Li3NbS4 (P-43m) / r²SCAN with independent particles and HSE06's gap, where absorption reaches 1 per μm (remark: by direct transitions alone, 0.34 eV above the indirect gap) / absorption onset (α = 1 μm⁻¹): 4.13 eV
monoclinic Sn2RbF5 (Cm, #8) / an independent-particle absorption spectrum (r²SCAN+rVV10, shifted to HSE06's gap) (remark: by direct transitions alone, 0.52 eV above the indirect gap) / absorption onset (α = 1 μm⁻¹): 3.35 eV
monoclinic As2P2S4 (C2/c, #15) / r²SCAN with independent particles and HSE06's gap, where absorption reaches 1 per μm (remark: by direct transitions alone, 0.17 eV above the indirect gap) / absorption onset (α = 1 μm⁻¹): 2.97 eV
tetragonal SrAgTeF (P4/nmm, #129) / r²SCAN+rVV10 with independent particles and HSE06's gap, where absorption reaches 1 per μm / absorption onset (α = 1 μm⁻¹): 2.34 eV
hexagonal ScCsTe2 (P6_3/mmc, #194), gap: own, wavelength: 589, thickness: 500 / r²SCAN+rVV10 with independent particles and r²SCAN+rVV10's gap, where absorption reaches 1 per μm (remark: by direct transitions alone, 0.58 eV above the indirect gap) / absorption onset (α = 1 μm⁻¹): 1.70 eV
hexagonal SnCsSb (P6_3mc, #186) / r²SCAN+rVV10 with independent particles and r²SCAN+rVV10's gap, where absorption reaches 1 per μm (remark: by direct transitions alone, 0.28 eV above the indirect gap) / absorption onset (α = 1 μm⁻¹): 0.75 eV
tetragonal InBa2O3Cl (P4/nmm, #129) / r²SCAN with independent particles and G0W0's gap, where absorption reaches 1 per μm (remark: by direct transitions alone, 0.69 eV above the indirect gap) / absorption onset (α = 1 μm⁻¹): 4.58 eV
K2SiAs2 (Ibam) / r²SCAN+rVV10 with independent particles and r²SCAN+rVV10's gap, where absorption reaches 1 per μm (remark: by direct transitions alone, 0.46 eV above the indirect gap) / absorption onset (α = 1 μm⁻¹): 1.76 eV
rhombohedral Pb2LiRbTe3 (R3m, #160), gap: own, wavelength: 589, thickness: 500 / r²SCAN+rVV10 with independent particles and r²SCAN+rVV10's gap, where absorption reaches 1 per μm (remark: by direct transitions alone, 0.06 eV above the indirect gap) / absorption onset (α = 1 μm⁻¹): 1.79 eV
MgTi2Rh2Sn2 (I-42d), gap: G0W0, wavelength: 589, thickness: 30 / r²SCAN with independent particles and G0W0's gap, where absorption reaches 1 per μm (remark: by direct transitions alone, 0.27 eV above the indirect gap) / absorption onset (α = 1 μm⁻¹): 1.28 eV
orthorhombic MgLiN / r²SCAN+rVV10 with independent particles and HSE06's gap, where absorption reaches 1 per μm / absorption onset (α = 1 μm⁻¹): 3.62 eV
InVO4 (Cmcm) / an independent-particle absorption spectrum (r²SCAN, shifted to HSE06's gap) / absorption onset (α = 1 μm⁻¹): 4.97 eV / electronic contribution to the relative permittivity at the independent-particle level: 4.00 / ν_d: 26.9 / polarization-dependent absorption edge shift: 0.14 eV / calculated absorption onset relative to the band gap: 0.26 eV